## LaCoH4 in Cmcm
r2SCAN results
per-atom electron population of the occupied La(5d) states: 2.0
DOS-weighted average of E − E_VBM over occupied La 5d states: -4.31 eV
per-atom electron population of the occupied La(4f) states: 0.2
DOS-weighted average of E − E_VBM over occupied La 4f states: -2.96 eV
per-atom electron population of the occupied Co(3d) states: 7.8
DOS-weighted average of E − E_VBM over occupied Co 3d states: -2.17 eV

## YSc3C2Se2 in P3m1
r2SCAN results
per-atom electron population of the occupied Y(4d) states: 1.9
per-atom electron population of the occupied Sc(3d) states: 1.7
per-atom electron population of the occupied C(2p) states: 3.5
occupied C 2p band centre relative to E_F: -1.67 eV
per-atom electron population of the occupied Se(4p) states: 4.7
occupied Se 4p band centre relative to E_F: -3.49 eV

## Ag3OsI2F6 in C2/m
r2SCAN results
per-atom electron population of the occupied Ag(4d) states: 9.9
DOS-weighted average of E − E_VBM over occupied Ag 4d states: -2.46 eV
per-atom electron population of the occupied Os(5d) states: 5.0
DOS-weighted average of E − E_VBM over occupied Os 5d states: -5.26 eV
per-atom electron population of the occupied I(5p) states: 5.3
DOS-weighted average of E − E_VBM over occupied I 5p states: -2.23 eV

## Tb2Co3Ga9 in Cmcm
r2SCAN results
per-atom electron population of the occupied Tb(5d) states: 2.5
occupied Tb 5d band centre relative to E_F: -2.78 eV
per-atom electron population of the occupied Co(3d) states: 8.0
occupied Co 3d band centre relative to E_F: -1.43 eV
per-atom electron population of the occupied Ga(4s) states: 1.0
occupied Ga 4s band centre relative to E_F: -6.62 eV

## CuC5NH5Cl3 in P-1
r2SCAN+rVV10 results
per-atom electron population of the occupied N(2p) states: 3.2
DOS-weighted average of E − E_VBM over occupied N 2p states: -7.28 eV
per-atom electron population of the occupied H(1s) states: 0.6
DOS-weighted average of E − E_VBM over occupied H 1s states: -6.86 eV
per-atom electron population of the occupied Cu(3d) states: 9.4
DOS-weighted average of E − E_VBM over occupied Cu 3d states: -1.95 eV

## RbIn(SeO3)2 in Pnma
r2SCAN results
per-atom electron population of the occupied Se(4p) states: 2.1
DOS-weighted average of E − E_VBM over occupied Se 4p states: -4.58 eV
per-atom electron population of the occupied O(2p) states: 4.9
DOS-weighted average of E − E_VBM over occupied O 2p states: -2.31 eV

## CaMgCuAl in C2/m
r2SCAN results
per-atom electron population of the occupied Cu(3d) states: 9.8
occupied Cu 3d band centre relative to E_F: -3.31 eV
per-atom electron population of the occupied Al(3p) states: 3.0
occupied Al 3p band centre relative to E_F: -2.38 eV

## CuAu3 in I4/mmm
r2SCAN results
per-atom electron population of the occupied Cu(3d) states: 9.8
occupied Cu 3d band centre relative to E_F: -2.30 eV
per-atom electron population of the occupied Au(5d) states: 9.8
occupied Au 5d band centre relative to E_F: -4.58 eV

## La5Mg4Cu in P4/mmm
r2SCAN results
per-atom electron population of the occupied La(5d) states: 2.7
occupied La 5d band centre relative to E_F: -1.23 eV
per-atom electron population of the occupied La(4f) states: 0.1
occupied La 4f band centre relative to E_F: -0.79 eV
per-atom electron population of the occupied Cu(3d) states: 9.7
occupied Cu 3d band centre relative to E_F: -2.95 eV

## Rb6Sn2S7 in P212121
r2SCAN+rVV10 results
per-atom electron population of the occupied Rb(4p) states: 6.0
DOS-weighted average of E − E_VBM over occupied Rb 4p states: -10.02 eV
per-atom electron population of the occupied Sn(5s) states: 1.1
DOS-weighted average of E − E_VBM over occupied Sn 5s states: -7.72 eV
per-atom electron population of the occupied Sn(5p) states: 2.1
per-atom electron population of the occupied S(3p) states: 5.0

## La2Ir3CuSn4 in P-4m2
r2SCAN results
per-atom electron population of the occupied Cu(3d) states: 9.7
occupied Cu 3d band centre relative to E_F: -3.17 eV
per-atom electron population of the occupied Sn(5s) states: 1.3
occupied Sn 5s band centre relative to E_F: -7.93 eV
per-atom electron population of the occupied Sn(5p) states: 2.7
occupied Sn 5p band centre relative to E_F: -3.26 eV

## MgZnGa in Amm2
r2SCAN results
per-atom electron population of the occupied Zn(3d) states: 10
occupied Zn 3d band centre relative to E_F: -7.69 eV
per-atom electron population of the occupied Ga(4s) states: 1.6
occupied Ga 4s band centre relative to E_F: -6.57 eV
per-atom electron population of the occupied Ga(4p) states: 3.5
occupied Ga 4p band centre relative to E_F: -2.83 eV

## Zr3CoCu2 in Cmmm
r2SCAN results
per-atom electron population of the occupied Zr(4d) states: 3.2
occupied Zr 4d band centre relative to E_F: -2.16 eV
per-atom electron population of the occupied Co(3d) states: 7.7
occupied Co 3d band centre relative to E_F: -2.57 eV
per-atom electron population of the occupied Cu(3d) states: 9.6
occupied Cu 3d band centre relative to E_F: -3.39 eV

## Co2MnFe3(PO4)6 in R3
r2SCAN+U results
per-atom electron population of the occupied Co(3d) states: 7.0
DOS-weighted average of E − E_VBM over occupied Co 3d states: -3.69 eV
per-atom electron population of the occupied Mn(3d) states: 4.8
DOS-weighted average of E − E_VBM over occupied Mn 3d states: -4.45 eV
per-atom electron population of the occupied Fe(3d) states: 5.6
DOS-weighted average of E − E_VBM over occupied Fe 3d states: -5.61 eV

## TlInP2Se6 in P-1
r2SCAN+rVV10 results
per-atom electron population of the occupied Tl(6s) states: 1.9
DOS-weighted average of E − E_VBM over occupied Tl 6s states: -4.05 eV
per-atom electron population of the occupied Tl(6p) states: 0.9
per-atom electron population of the occupied In(5s) states: 1.0
DOS-weighted average of E − E_VBM over occupied In 5s states: -5.94 eV
per-atom electron population of the occupied In(5p) states: 1.6

## CaRh2Zn9 in I41/amd
r2SCAN results
per-atom electron population of the occupied Rh(4d) states: 8.9
occupied Rh 4d band centre relative to E_F: -2.43 eV
per-atom electron population of the occupied Zn(3d) states: 10
occupied Zn 3d band centre relative to E_F: -7.57 eV

## Li6NBr2Cl in I4/m
r2SCAN results
per-atom electron population of the occupied N(2p) states: 5.1
DOS-weighted average of E − E_VBM over occupied N 2p states: -0.19 eV
per-atom electron population of the occupied Br(4p) states: 5.7
DOS-weighted average of E − E_VBM over occupied Br 4p states: -3.71 eV
per-atom electron population of the occupied Cl(3p) states: 5.7
DOS-weighted average of E − E_VBM over occupied Cl 3p states: -4.72 eV

## Ba3CeZrS6 in R-3c
r2SCAN+rVV10 results
per-atom electron population of the occupied S(3p) states: 5.0
DOS-weighted average of E − E_VBM over occupied S 3p states: -3.69 eV

## Y3IrCu3 in C2/m
r2SCAN results
per-atom electron population of the occupied Y(4d) states: 2.1
occupied Y 4d band centre relative to E_F: -2.21 eV
per-atom electron population of the occupied Ir(5d) states: 8.3
occupied Ir 5d band centre relative to E_F: -2.60 eV
per-atom electron population of the occupied Cu(3d) states: 9.7
occupied Cu 3d band centre relative to E_F: -3.25 eV

## AgIn4Bi in C2/m
r2SCAN results
per-atom electron population of the occupied Bi(6s) states: 1.8
occupied Bi 6s band centre relative to E_F: -10.62 eV
per-atom electron population of the occupied Bi(6p) states: 3.1
occupied Bi 6p band centre relative to E_F: -2.45 eV

## Rb2CaNiCl6 in R-3m
r2SCAN+U+rVV10 results
per-atom electron population of the occupied Rb(4p) states: 6.0
DOS-weighted average of E − E_VBM over occupied Rb 4p states: -8.91 eV
per-atom electron population of the occupied Ni(3d) states: 8.3
DOS-weighted average of E − E_VBM over occupied Ni 3d states: -2.99 eV
per-atom electron population of the occupied Cl(3p) states: 5.7
DOS-weighted average of E − E_VBM over occupied Cl 3p states: -1.50 eV

## Rb2WCl4F2 in C2/m
r2SCAN+U+rVV10 results
per-atom electron population of the occupied Rb(4p) states: 6.0
DOS-weighted average of E − E_VBM over occupied Rb 4p states: -9.87 eV
per-atom electron population of the occupied W(5d) states: 3.6
DOS-weighted average of E − E_VBM over occupied W 5d states: -3.74 eV
per-atom electron population of the occupied Cl(3p) states: 5.5
DOS-weighted average of E − E_VBM over occupied Cl 3p states: -2.88 eV

## ScCoPtAl in F-43m
r2SCAN results
per-atom electron population of the occupied Sc(3d) states: 2.0
occupied Sc 3d band centre relative to E_F: -2.70 eV
per-atom electron population of the occupied Co(3d) states: 7.9
occupied Co 3d band centre relative to E_F: -2.01 eV
per-atom electron population of the occupied Pt(5d) states: 8.9
occupied Pt 5d band centre relative to E_F: -4.17 eV

## Fr2HfS3 in Cmcm
r2SCAN+rVV10 results
per-atom electron population of the occupied Hf(5d) states: 2.7
per-atom electron population of the occupied S(3p) states: 4.9
DOS-weighted average of E − E_VBM over occupied S 3p states: -1.53 eV

## C18H14ClNO2 in P21
r2SCAN+rVV10 results
per-atom electron population of the occupied C(2p) states: 2.7
DOS-weighted average of E − E_VBM over occupied C 2p states: -4.70 eV
per-atom electron population of the occupied H(1s) states: 0.7
DOS-weighted average of E − E_VBM over occupied H 1s states: -5.57 eV
per-atom electron population of the occupied O(2p) states: 4.4
DOS-weighted average of E − E_VBM over occupied O 2p states: -3.79 eV

## Cs4KZn3F12 in Im-3m
r2SCAN results
per-atom electron population of the occupied F(2p) states: 5.8
occupied F 2p band centre relative to E_F: -1.78 eV

## Pd4AlGe in Pmc21
r2SCAN results
per-atom electron population of the occupied Pd(4d) states: 9.3
occupied Pd 4d band centre relative to E_F: -3.37 eV
per-atom electron population of the occupied Al(3p) states: 2.0
occupied Al 3p band centre relative to E_F: -3.86 eV
per-atom electron population of the occupied Ge(4s) states: 1.4
occupied Ge 4s band centre relative to E_F: -9.47 eV

## CsCdNpI6 in C2
r2SCAN+U results
per-atom electron population of the occupied Cs(5p) states: 6.0
DOS-weighted average of E − E_VBM over occupied Cs 5p states: -7.92 eV
per-atom electron population of the occupied Cd(4d) states: 10
DOS-weighted average of E − E_VBM over occupied Cd 4d states: -8.10 eV
per-atom electron population of the occupied Np(6d) states: 1.8
per-atom electron population of the occupied Np(5f) states: 4.2

## TlFe(SeO4)2 in R-3
r2SCAN+U results
per-atom electron population of the occupied Tl(6s) states: 2.0
DOS-weighted average of E − E_VBM over occupied Tl 6s states: -2.02 eV
per-atom electron population of the occupied Tl(6p) states: 0.4
DOS-weighted average of E − E_VBM over occupied Tl 6p states: -2.48 eV
per-atom electron population of the occupied Fe(3d) states: 5.6
DOS-weighted average of E − E_VBM over occupied Fe 3d states: -5.92 eV

## K2NaMoF6 in Fm-3m
r2SCAN+U results
per-atom electron population of the occupied K(3p) states: 6.0
DOS-weighted average of E − E_VBM over occupied K 3p states: -12.87 eV
per-atom electron population of the occupied Mo(4d) states: 3.9
DOS-weighted average of E − E_VBM over occupied Mo 4d states: -2.54 eV
per-atom electron population of the occupied F(2p) states: 5.7
DOS-weighted average of E − E_VBM over occupied F 2p states: -4.25 eV

## Mg3Pd4Si in I4/mmm
r2SCAN results
per-atom electron population of the occupied Pd(4d) states: 9.5
occupied Pd 4d band centre relative to E_F: -3.54 eV
per-atom electron population of the occupied Si(3p) states: 3.2
occupied Si 3p band centre relative to E_F: -4.03 eV

## C12H10Cl2CsN2O4 in P-1
r2SCAN+rVV10 results
per-atom electron population of the occupied N(2p) states: 3.5
DOS-weighted average of E − E_VBM over occupied N 2p states: -4.03 eV
per-atom electron population of the occupied H(1s) states: 0.6
DOS-weighted average of E − E_VBM over occupied H 1s states: -5.50 eV
per-atom electron population of the occupied Cl(3p) states: 5.0
DOS-weighted average of E − E_VBM over occupied Cl 3p states: -4.06 eV